[PBEsol on r2SCAN geometries] an extra Nb atom in amorphous Ru72B28, relaxed from the largest voids, mean over sites (remark: the same calculation in r2SCAN missed its lab check; a learned potential made the glass; other atoms move most in some hops; single hops understate the barrier to diffusion): minimum single-hop barrier = 2.58 eV
[HISS] near-interfacial interstitial C in a stack of nitrided SiO2 on the polar faces of 4H-SiC, 0.6 Å into the amorphous SiO2 from interface 2, the C face, (000-1), of 4H-SiC against nitrided SiO2, bonded to 2 C at charge +2, bonded to 1 C + 3 Si at charge -2 (remark: one site in one model; one charge is only metastable; includes a wider rearrangement of the stack; its rebonding leaves an atom further out short of a bond; the defect moves or rebonds away from this site; not converged with the cell's size; its depth differs with its charge; the same calculation in HSE06 missed its lab check): position of the 0/-1 charge transition level relative to the valence-band maximum of 4H-SiC = 4.37 eV
[r2SCAN] B diffusion along the Σ3 (111)[1-10] symmetric tilt grain boundary in fcc Ir (remark: this method missed its lab check): segregation energy, E_seg, with respect to the most stable bulk site in Ir (negative for attraction) = 0.03 eV
[DD-r2SCAN] monoclinic HfO2 [P21/c], W–Si complex (W_Hf–Si_Hf), net spin 0 μB at charge +2 and 1 μB at charge +1 (remark: such values missed their lab check): E_rel (q = +2, from the q = +1 geometry) = 0.95 eV, Huang–Rhys factor on the q = +2 potential energy surface, starting from the q = +1 structure = 17, effective vibrational energy ħΩ of the charge +2 state along the +2/+1 configuration coordinate = 48 meV, E_rel (q = +1, from the q = +2 geometry) = 0.97 eV, Huang–Rhys factor on the q = +1 potential energy surface, starting from the q = +2 structure = 18, effective vibrational energy ħΩ of the charge +1 state along the +2/+1 configuration coordinate = 47 meV
[HISS] Ga vacancy near the GaN(0001)/HfO2 interface, 6.1 Å into the GaN from interface 1, the Ga face, (0001), of GaN against HfO2, at a site bonded to 4 N, Fermi level at the VBM of GaN, against α-Ga (remark: one site in one model; not converged with the cell's size; a hybrid's energy for a metal is a doubtful reference; not checked against measurements): ΔHf (q = -3) = 14.16 eV
[r2SCAN+rVV10] bare, unpassivated (110) GaAs, O atom (bonded to 2 H, and to Ga of the surface) of intact adsorbed H2O, coverage 0.74 per nm²: bonded O–H distance = 0.98 Å, d(O–Ga_surf) = 2.13 Å, height z (z = 0 at the top heavy atom of the adsorbate-free surface) = 1.1 Å
[r2SCAN+rVV10] OH-covered a-SiO2 with 4.1 OH sites per nm², reaction O-H* + SiMe(NMe2)3 → O-SiMe(NMe2)2* + HNMe2 (first ligand exchange), 1.45 nm² cell (remark: one patch of a glass that a learned potential made): TS bond length of the new H-N bond = 1.03 Å, TS bond length of the new Si-O bond = 2.30 Å, TS bond length of the scissile O-H bond = 1.79 Å, TS bond length of the scissile Si-N bond = 1.93 Å
[ωB97X-D3(BJ)] gas-phase abstraction Rh(EtCp)(CO)2 + H → Rh(cyclo[C(CH2CH2)CHCHCHCH])(CO)2 + H2: charge on Rh in the first product from Hirshfeld population analysis = 0.21 e, second-product H–H separation for the newly formed bond = 0.76 Å, H–H Mayer bond order (newly formed bond, second product) = 1.00
[r2SCAN+rVV10] hydroxylated (1-102) surface of α-Al2O3 with OH coverages of 4.1 nm⁻² (terminal) and 4.1 nm⁻² (bridging), surface Al atom (bonded to 5 O, and to Cl of the adsorbate; 1.6 Å below the adsorbate-free surface's top heavy atom) beside reacted SiH2Cl2 (split into ClH2Si (on O) and Cl (on Al)), coverage 0.82 per nm² (remark: other products may be lower): smallest bonded Al–O distance = 1.78 Å, largest bonded Al–O distance = 2.02 Å, Al(surface)-Cl(adsorbate) bond distance = 2.35 Å
[r2SCAN + one-dimensional multiphonon theory with HSE06 coupling] HfZrO4 [Pc], W on Hf's site next to interstitial H, net spin 0 μB at charge +3 and 1 μB at charge +2 (remark: the pair isn't bound at some charges; the host also self-traps holes; such values missed their lab check badly, and real capture can be far faster): σp(T = 300 K) for direct multiphonon capture of a hole at a defect of charge +2 = 4.3e-24 cm²
[rev-vdW-DF2//r2SCAN+rVV10] uncovered rutile SnO2(110), reaction Hf(NMe2)4 → Hf(NMe2)3* + NMe2* (dissociative adsorption), 1.29 nm² cell (remark: r2SCAN+rVV10 missed its lab check on barriers; a higher saddle may lie on the way; an electron probably moves on adsorption; charge probably enters the slab's conduction band, so it's sensitive to the k-mesh and method; its electronic state is in doubt; sensitive to the slab's thickness; the saddle covers only a later part of the step; the surface has already gained unpaired spins): energy barrier measured from the adsorbed state = 0.77 eV
[PBE0-D3(BJ)//ωB97X-D3(BJ)] gas-phase abstraction Rh(EtCp)(chd) + OH → Rh(cyclo[CH2CHCHCHCHCH])(EtCp) + H2O, chd: 1,3-cyclohexadiene (remark: the same calculation in ωB97M-V missed its lab check on activation energies; part of the path wasn't followed, so the barrier may be higher): activation enthalpy ΔH‡ at 298 K for the doublet pathway from isolated reactants = -74.3 kJ mol⁻¹
[HSE06] O-deficient site (V_O) with 2 F added, close to the a-HfO2/a-In2O3 interface, 2.0 Å into the amorphous HfO2 from interface 1 (remark: one site in one model; a lower state of another sort isn't counted; a lower structure may be missing; its depth differs with its charge; not checked against measurements): energy gained by binding 2 separate interstitial F atoms from 5.1 Å into a-HfO2 (positive if bound), EF at the middle of the a-In2O3 band gap = 3.21 eV, binding energy (positive if bound) relative to 2 separate atoms of interstitial F 5.1 Å into the amorphous HfO2, Fermi level at the CBM of amorphous In2O3 = 3.21 eV
[ωB97X-D3(BJ)] pre-reactive complex for the protonolysis reaction WBr5 + CH3CH2OH → W(CH3CH2O)Br4 + HBr in the gas phase, doublet: interatomic distance R(W-Br) for the bond cleaved during the reaction = 2.47 Å, Mayer bond order for the tungsten–bromine bond that undergoes cleavage in the reaction = 1.03, interatomic distance R(H-O) for the bond cleaved during the reaction = 0.97 Å, Mayer bond order for the hydrogen–oxygen bond that undergoes cleavage in the reaction = 0.92, r(W–O) for the bond made in the reaction = 2.25 Å, MBO of the W–O bond that forms in the reaction = 0.37
[rev-vdW-DF2] bare wurtzite ZnO(10-10), ordered monolayer of the phosphonic acid C11H26NO3P (R-PO(OH)2 → RPO3H* + H*, R = 11-aminoundecyl, H* on a surface anion) (remark: not checked against measurements; a small difference, which magnifies errors; at one density or more, protons moved, so the layer isn't quite the equation's product): reaction energy per additional molecule as coverage goes from 2.39 to 2.98 nm⁻² (negative if favourable) = -4.2 eV
[r2SCAN with half a core hole] In-Zn-O in the amorphous phase (In:Zn at. ratio 5:1), O atom (neighbours In at 2.10 Å (which has 5 O), In at 2.13 Å (6 O), Zn at 2.14 Å (5 O), In at 2.18 Å (5 O)), defect-free, quenched sample 7, 1 eV broadening, energy scale calibrated to ZnO's measured peak (remark: such values missed their lab check; a learned potential made the glass): oxygen K-edge photoabsorption onset (defined by σ reaching 0.25 Mb) = 531.38 eV, normalized first moment of the O K-edge XAS spectrum over 528–548 eV = 538.83 eV, O K-edge XANES peak energy (peak 1 of 4) = 532.9 eV, energy position of oxygen K-edge XANES peak 2 of 4 = 536.3 eV, E_peak (O K-edge absorption, peak 3 of 4) = 539.6 eV, oxygen K-edge absorption peak energy (4th of 4 peaks) = 546.6 eV
[r2SCAN] amorphous In-Ga-Zn oxide (In:Ga:Zn = 4:1:1), O atom (bonded to 1 In, 1 Ga and 1 Zn; 3.70 Å from the defect) at an O vacancy (charge +2; the missing O was bonded to 2 In and 1 Zn; nearest metals Zn at 1.9 Å, In at 1.9 Å, In at 2.3 Å, In at 3.1 Å and In at 3.2 Å) (remark: such values missed their lab check; a learned potential made the glass): ¹⁷O QCC (C_Q) = -3.62 MHz, asymmetry parameter of the nuclear quadrupole interaction = 0.68
[optB88-vdW//rev-vdW-DF2] *CCOH → *CCO + *H on the Al/Ru-terminated RuAl(110) facet (remark: not checked against measurements): ΔrE for separately adsorbed species = -0.83 eV
[r2SCAN] Ga-Zn-O in the amorphous phase (Ga:Zn at. ratio 2:1), Ga atom (bonded to 4 O; 3.05 Å from the defect) at an O vacancy holding two H (charge 0; as two H on metals; the missing O was bonded to 2 Ga and 1 Zn; nearest metals Ga at 1.7 Å, Zn at 1.8 Å, Ga at 2.1 Å, Ga at 3.0 Å and Ga at 3.3 Å) (remark: not checked against measurements; a learned potential made the glass; with the core hole its sign may differ): initial-state Ga 1s core-level binding energy shift relative to the Ga average in the defect-free film = 0.08 eV, change in the atom's initial-state Ga 1s binding energy on introducing the defect = -0.07 eV
[binary-encounter-Bethe (BEB) theory on G0W0 levels//ωB97X-D3(BJ)] gaseous InCl(NH3), name: amminechloroindium (remark: not checked against measurements): total electron impact ionisation cross-section at 10 eV = 0.302 Å², total electron impact ionisation cross-section at 12 eV = 1.31 Å², total electron impact ionisation cross-section at 15 eV = 3.12 Å², total electron impact ionisation cross-section at 20 eV = 5.63 Å², total electron impact ionisation cross-section at 30 eV = 8.93 Å², total electron impact ionisation cross-section at 50 eV = 11.5 Å²
[r2SCAN with a full core hole] underdense amorphous InGaZnO4 of density 5.53 g/cm³, O atom (of a hydroxyl; neighbours Zn at 1.96 Å (which has 5 O), Zn at 2.11 Å (5 O), In at 2.26 Å (5 O); H at 0.974 Å; 0.97 Å from the defect) at interstitial H (charge +1; as a hydroxyl; nearest metals Zn at 2.3 Å, Zn at 2.4 Å, In at 2.5 Å, Ga at 2.7 Å and Ga at 3.4 Å) (remark: such values missed their lab check; a learned potential made the glass): O K-edge absorption onset shift relative to the same atom without the defect = 2.25 eV, defect-induced shift of the same atom's O K-edge absorption centroid = 0.88 eV
[rev-vdW-DF2] Ru(0001) covered by a quarter monolayer of hcp-hollow O in a (2×2) structure, band of the Hf-N stretch of N bonded to two C, Hf and Ru (mixed with the skeletal bend at N bonded to two C, Hf and Ru; one mode per cell) at the reacting site after the step Hf(NMe2)4 → Hf(NMe2)3* + NMe2*, 1.0 nm² cell (remark: the product may have lower forms): average length of the bonds undergoing the stretching vibration = 2.141 Å
[HSE06] O vacancy near the amorphous SiO2/β-Ga2O3(010) interface, 3.1 Å into the amorphous SiO2 from interface 1, at a site bonded to 2 Si (remark: one site in one model; a metastable level; a nearby site is lower; a lower state of another sort isn't counted; this method missed its lab check; includes rebonding): ΔQ (+2/+1) = 12.8 amu^½ Å
[r2SCAN ΔSCF] In-Ga-O in the amorphous phase (In:Ga at. ratio 2:1), O atom (neighbours Ga at 1.98 Å (which has 4 O), Ga at 2.16 Å (6 O), In at 2.19 Å (6 O), In at 2.24 Å (5 O); 2.29 Å from the defect) at an O vacancy holding one H (charge +1; as H on metal; the missing O was bonded to 1 In and 2 Ga; nearest metals Ga at 1.8 Å, Ga at 2.0 Å, In at 2.6 Å, In at 3.3 Å and In at 3.3 Å) (remark: not checked against measurements; a learned potential made the glass; without the cell's charged background, about 0.2 eV higher per unit of positive charge): core-electron binding energy shift ΔCEBE of O 1s from the O mean in the defect-free film = 0.45 eV